Rh (space group Fm-3m)
functional: DFT (PBEsol)
bulk modulus: 298 GPa
experiment: bulk modulus = 276 GPa (fcc, 298 K, annealed)